DFT results

compound & case & functional & remark & result \\
\hline
amorphous In-Ga oxide (In:Ga = 1:2) & O atom (bonded to 2 In and 2 Ga; to 2 In and 1 Ga without the defect; 3.67 Å from the defect) at interstitial H (charge -1; as a hydroxyl; nearest metals Ga at 2.5 Å, In at 2.7 Å, Ga at 2.8 Å, Ga at 3.0 Å and In at 3.1 Å) & r2SCAN & not checked against measurements; a learned potential made the glass; metals trap two of the electrons, and in HSE06 such forms are almost never as stable as charge +1; without the cell's charged background, about 0.2 eV higher per unit of positive charge; with the core hole its sign may differ & initial-state O 1s core-level binding energy shift relative to the O average in the defect-free film -0.18 eV; initial-state O 1s core-level binding energy shift relative to the same atom in the defect-free structure -0.04 eV \\
In_S defect in a free-standing 1T-HfS2 monolayer & - & r2SCAN+rVV10 & such values missed their lab check & (2+/+) charge transition level above the VBM 0.92 eV; (2+/+) charge transition level below the CBM 0.71 eV; vacuum-aligned ε(+2/+1) -5.79 eV \\
scandium-doped In2O3 (Ia-3) containing 4.8×10²⁰ cm⁻³ of substitutional Sc_In (1.56% of that sublattice) & periodically repeated neutral dopants, site with 6 O neighbors and point symmetry 2, r2SCAN lattice constants of the pristine host, no SOC & TASK on r2SCAN geometries & the same calculation in HSE06 missed its lab check; another form is close in energy, and other methods may prefer it & calculated change in Eg with doping (host-like valence edge to host-like conduction edge) 0.047 eV \\
Ir-substituting Ni at the [001] symmetric tilt Σ5 (310) grain boundary in CsCl-type IrAl & solute coverage of one atom per 0.85 nm² & r2SCAN & not checked against measurements & minimum segregation energy over all sites, relative to a substitutional site in bulk IrAl (negative if bound) -0.24 eV \\